{"compound": "Sc₄GeSe₃", "space_group": "I4/mmm", "system": "point defect Scᵢ⁰, 32-atom cell", "method": "HSE06 hybrid DFT", "density of states within about 0.4 eV of the Fermi level [states/eV per atom]": 0.355}
{"compound": "Nb4B2SnAs", "space_group": "P-6m2", "system": "Ta substituting for Nb (site 1 of 2), 1 in 16", "method": "r²SCAN+SOC", "density of states within about 0.4 eV of the Fermi level [states/eV per atom]": 0.338}
{"compound": "Mg₂La₂Sb₂N", "space_group": "I4/mmm", "method": "HSE06 hybrid DFT", "density of states within about 0.4 eV of the Fermi level [states/eV per atom]": 0.283}
{"compound": "Hf₃Si₂", "space_group": "P4/mbm", "system": "point defect Au_{Hf} (4-fold site), 1 in 24", "method": "r2SCAN meta-GGA", "density of states within about 0.4 eV of the Fermi level [states/eV per atom]": 0.566}
{"compound": "NbIr", "space_group": "Pmma", "system": "point defect Au_{Nb} (site 2 of 2), 1 in 12", "method": "vdW-DF3-opt2", "density of states within about 0.4 eV of the Fermi level [states/eV per atom]": 0.772}
{"compound": "Ru₂NiAl₂", "space_group": "I4mm", "system": "point defect V_{Al}⁰ (8-fold site), 25-atom cell", "method": "HSE06 hybrid DFT", "density of states within about 0.4 eV of the Fermi level [states/eV per atom]": 0.699}
{"compound": "NiAgAl₂", "space_group": "P4/mmm", "system": "point defect Pt_{Ni}, 1 in 8", "method": "r2SCAN meta-GGA", "density of states within about 0.4 eV of the Fermi level [states/eV per atom]": 0.260}
{"compound": "B2 FeSi", "system": "point defect Ir_{Si}, 1 in 16", "method": "SOGGA", "density of states within about 0.4 eV of the Fermi level [states/eV per atom]": 0.615}